DFT results

RbAgPuCl5 (rubidium silver plutonium chloride) [C2/c] by r²SCAN+U → volume 32.9 Å³/atom